Simulation summary

| formula | space group | case | method | remark | result |
|---|---|---|---|---|---|
| TiSi2 | Cmcm, No. 63 | osmium diffusion via vacancies, on Ti's site, paired with a vacancy of Ti, axes a < c < b, rich limits set by the pure elements or spontaneous vacancies, ignoring other compounds | optB86b-vdW on r2SCAN geometries | the same calculation in r2SCAN missed its lab check; an upper bound; diffusion in real samples may be far faster | Ti-rich activation energy for diffusion via equilibrium vacancies 6.77 eV; Si-rich activation energy for diffusion via equilibrium vacancies 5.08 eV |
| VN | P-6m2, No. 187 | chromium diffusion via vacancies, on V's site, paired with a vacancy of V, rich limits set by the pure elements or spontaneous vacancies, ignoring other compounds | RPBE on r2SCAN geometries | the same calculation in r2SCAN missed its lab check; diffusion in real samples may be far faster | V-rich activation energy for diffusion via equilibrium vacancies 6.59 eV; N-rich activation energy for diffusion via equilibrium vacancies 4.65 eV |
| Ta2AlC | P6_3/mmc, No. 194 | yttrium diffusion via vacancies, starting from Y on Al's site and a vacancy of Al, whose lowest pair has Y moved to Ta's site | optB86b-vdW on r2SCAN geometries | the same calculation in r2SCAN missed its lab check; an upper bound; diffusion in real samples may be far faster | Q with thermal equilibrium vacancies (relative to bulk Al) 3.68 eV |
| Ti2CN | I4_1/amd, No. 141 | yttrium–vacancy pair moving on the titanium sublattice, an ordered alloy | PBEsol on r2SCAN geometries | the same calculation in r2SCAN missed its lab check; diffusion in real samples may be far faster | Q with thermal equilibrium vacancies (relative to bulk Ti) 10.40 eV |
| Ag | Fm-3m | Fe migration by the vacancy mechanism, on Ag's site, paired with a vacancy of Ag | RPBE on r2SCAN geometries | the same calculation in r2SCAN missed its lab check on differences between solutes | intrinsic diffusion activation energy (equilibrium vacancies) 1.29 eV; extrinsic diffusion activation energy (fixed vacancy concentration) 0.66 eV |
| Ni2Si | Pnma, No. 62 | antimony diffusion via vacancies, starting from Sb on Ni's site and a vacancy of Ni, whose lowest pair has Sb moved to Si's site, axes b < a < c, rich limits set by the pure elements or spontaneous vacancies, ignoring other compounds | DFT-r2SCAN | this method missed its lab check; an upper bound; diffusion in real samples may be far faster | Ni-rich activation energy for diffusion via equilibrium vacancies 1.93 eV; Si-rich activation energy for diffusion via equilibrium vacancies 1.14 eV |
| Ta | Im-3m | Li migration by the vacancy mechanism, on Ta's site, paired with a vacancy of Ta | optB86b-vdW on r2SCAN geometries | the same calculation in r2SCAN missed its lab check on differences between solutes | intrinsic diffusion activation energy (equilibrium vacancies) 3.76 eV; extrinsic diffusion activation energy (fixed vacancy concentration) 0.57 eV |
| W2C | P-31m, No. 162 | germanium diffusion via vacancies, on W's site, paired with a vacancy of W, rich limits set by the pure elements or spontaneous vacancies, ignoring other compounds | DFT-r2SCAN | this method missed its lab check; diffusion in real samples may be far faster | W-rich activation energy for diffusion via equilibrium vacancies 3.20 eV; C-rich activation energy for diffusion via equilibrium vacancies 3.16 eV |
| Au | Fm-3m, No. 225 | V_{Au} migration, self-diffusion | PBEsol on r2SCAN geometries | - | intrinsic diffusion activation energy (equilibrium vacancies) 1.35 eV |
| RhSi | Pnma, No. 62 | iridium diffusion via vacancies, starting from Ir on Si's site and a vacancy of Si, whose lowest pair has Ir moved to Rh's site, axes b < a < c, rich limits set by the pure elements or spontaneous vacancies, ignoring other compounds | optB86b-vdW on r2SCAN geometries | the same calculation in r2SCAN missed its lab check; may not be converged with the cell's size; diffusion in real samples may be far faster | Rh-rich activation energy for diffusion via equilibrium vacancies 1.70 eV; Si-rich activation energy for diffusion via equilibrium vacancies 3.27 eV |
| Pd2Si | P-62m, No. 189 | molybdenum diffusion via vacancies, on Pd's site, paired with a vacancy of Pd, rich limits set by the pure elements or spontaneous vacancies, ignoring other compounds | DFT-r2SCAN | this method missed its lab check; diffusion in real samples may be far faster | Pd-rich activation energy for diffusion via equilibrium vacancies 2.92 eV; Si-rich activation energy for diffusion via equilibrium vacancies 1.88 eV |
| V2AlC | P63/mmc | Nb migration by the vacancy mechanism, on Al's site, paired with a vacancy of Al | RPBE on r2SCAN geometries | the same calculation in r2SCAN missed its lab check; diffusion in real samples may be far faster | Q with thermal equilibrium vacancies (relative to bulk Al) 3.73 eV |